First-principles data

DFT (r2SCAN) gives Ge5Si2C (Cmm2) (at 12 GPa) a density of states N(E) averaged over approximately E$_F$ ± 0.2 eV of 0.036 states/eV per atom.
DFT-PBEsol gives Be2Zn2STe3 (P-4m2) a bulk modulus K of 61 GPa.
DFT-PBEsol predicts that BaMnOS (P2$_1$/m, No. 11) ((010) plane strained biaxially by +2%, remaining dimensions unchanged) (remark: doubtful: it relaxed to a cell whose proportions differ from the given one's by over 8%) has a net spin moment of 0.0 μB per atom.
DFT-PBEsol predicts that ordered Mg$_{0.25}$Zn$_{0.75}$Se$_{0.75}$Te$_{0.25}$ (Cm, No. 8) has a ΔH$_f$ of -0.7 eV/atom.
BEEF-vdW predicts that ordered Rb$_{0.8}$K$_{0.2}$H (R$\bar{3}$m, No. 166) ((0001) biaxial strain, ε = -1%) has a computed smallest valence-to-conduction band gap at the same k-point of 3.218 eV.
DFT-PBEsol gives CdGaNi$_2$ (P4/mmm, No. 123) a Debye temperature from elastic constants of 327.4 K.
HISS gives HfAlC2 (P4/mmm) (-2.4% uniaxial strain along [001]) a volume of 11 Å3/atom.
DFT (r2SCAN) gives CoRu$_2$Ta (P4/mmm, No. 123) an intrinsic resistivity at 300 K of 14 μΩ-cm.
DFT (r2SCAN) gives Pb$_3$PtSr (I4mm, No. 107) (at 5 GPa) (remark: without LO-TO splitting) a highest optical phonon frequency at Γ of 169 cm-1.
DFT-PBEsol gives Cd$_6$MgS$_7$ (R3m, No. 160) a C13 of 43.14 GPa, a C33 of 95.42 GPa, a C44 of 15.30 GPa, a Poisson's ratio (Hill) of 0.367, a longitudinal acoustic velocity (polycrystalline average) of 4.333 km s⁻¹ and an isotropic aggregate V$_S$ of 1.983 km s⁻¹.
DFT-PBEsol gives ordered NaZnP$_{0.5}$As$_{0.5}$ (P$\bar{6}$m2, No. 187) an arithmetic mean of the Voigt and Reuss shear moduli of 27.21 GPa, a polycrystalline Young's modulus (Hill) of 66.91 GPa, a C11 of 141.8 GPa, a C12 of 49.97 GPa and a C13 of 12.37 GPa.
hybrid DFT (HSE06) predicts that La$_2$MgNPt (P4/mmm, No. 123) has a volume of 21 Å3/atom.